Computed values

[r2SCAN] amorphous 3:1:1 indium-gallium-zinc oxide, O atom (bonded to 1 In and 3 Zn; 2.17 Å from the defect) at interstitial H (charge -1; as a hydroxyl; nearest metals Zn at 2.4 Å, Zn at 2.7 Å, In at 2.7 Å, In at 2.9 Å and In at 2.9 Å) (remark: not checked against measurements; a learned potential made the glass; metals trap two of the electrons, and in HSE06 such forms are almost never as stable as charge +1; includes a lasting rearrangement of the glass; without the cell's charged background, about 0.2 eV higher per unit of positive charge; with the core hole its sign may differ): initial-state ΔBE(O 1s) vs. the O mean in the defect-free film = 0.33 eV, change in the atom's initial-state O 1s binding energy on introducing the defect = -0.22 eV
[r2SCAN] amorphous In-Zn oxide (In:Zn = 2:1), O atom (bonded to 4 In; 2.79 Å from the defect) at an O vacancy holding two H (charge +2; as one H on metal and a hydroxyl; the missing O was bonded to 4 In; nearest metals In at 2.1 Å, In at 2.3 Å, In at 2.3 Å, In at 2.7 Å and Zn at 3.7 Å) (remark: not checked against measurements; a learned potential made the glass; without the cell's charged background, about 0.2 eV higher per unit of positive charge; with the core hole its sign may differ): initial-state ΔBE(O 1s) vs. the O mean in the defect-free film = -0.14 eV, change in the atom's initial-state O 1s binding energy on introducing the defect = 0.09 eV
[r2SCAN] amorphous In-Ga-O with In:Ga = 2:1, O atom (bonded to 3 In and 1 Ga; 2.55 Å from the defect) at interstitial H (charge +1; as a hydroxyl; nearest metals In at 2.5 Å, In at 2.5 Å, In at 2.8 Å, In at 3.0 Å and In at 3.1 Å) (remark: not checked against measurements; a learned potential made the glass; without the cell's charged background, about 0.2 eV higher per unit of positive charge; with the core hole its sign may differ): initial-state ΔBE(O 1s) vs. the O mean in the defect-free film = -0.02 eV, change in the atom's initial-state O 1s binding energy on introducing the defect = -0.05 eV
[r2SCAN] amorphous 3:2:1 indium-gallium-zinc oxide, O atom (bonded to 1 Ga and 2 Zn; 2.79 Å from the defect) at an O vacancy (charge 0; the missing O was bonded to 2 In, 1 Ga and 1 Zn; nearest metals Ga at 1.5 Å, In at 2.1 Å, In at 2.6 Å, Zn at 2.9 Å and Zn at 3.0 Å) (remark: not checked against measurements; a learned potential made the glass; with the core hole its sign may differ): initial-state ΔBE(O 1s) vs. the O mean in the defect-free film = -0.12 eV, change in the atom's initial-state O 1s binding energy on introducing the defect = 0.11 eV
[r2SCAN] amorphous In-Ga-O with In:Ga = 1:5, O atom (bonded to 2 In and 1 Ga; 1.52 Å from the defect) at interstitial H (charge +1; as a hydroxyl; nearest metals Ga at 2.3 Å, Ga at 2.5 Å, In at 2.8 Å, Ga at 2.8 Å and In at 3.3 Å) (remark: not checked against measurements; a learned potential made the glass; includes a lasting rearrangement of the glass; without the cell's charged background, about 0.2 eV higher per unit of positive charge; with the core hole its sign may differ): initial-state ΔBE(O 1s) vs. the O mean in the defect-free film = -0.11 eV, change in the atom's initial-state O 1s binding energy on introducing the defect = 0.59 eV
[r2SCAN] non-crystalline In2O3, O atom (bonded to 3 In; to 4 In without the defect; 3.14 Å from the defect) at an O vacancy holding two H (charge 0; as two H on metals; the missing O was bonded to 3 In; nearest metals In at 2.2 Å, In at 2.3 Å, In at 2.4 Å, In at 3.2 Å and In at 3.2 Å) (remark: not checked against measurements; a learned potential made the glass; with the core hole its sign may differ): initial-state ΔBE(O 1s) vs. the O mean in the defect-free film = 0.17 eV, change in the atom's initial-state O 1s binding energy on introducing the defect = -0.01 eV
[r2SCAN] a-InGaZnO4 obtained at a quenching rate of 270 K ps⁻¹, O atom (bonded to 1 In and 2 Zn; 3.77 Å from the defect) at two interstitial H from a split H2 (charge 0; as one H on metal and a hydroxyl; the metals nearest to either H are Zn at 1.7 Å, In at 2.1 Å, Zn at 2.5 Å, Zn at 2.5 Å and In at 2.7 Å) (remark: not checked against measurements; a learned potential made the glass; with the core hole its sign may differ): initial-state ΔBE(O 1s) vs. the O mean in the defect-free film = -0.04 eV, change in the atom's initial-state O 1s binding energy on introducing the defect = 0.13 eV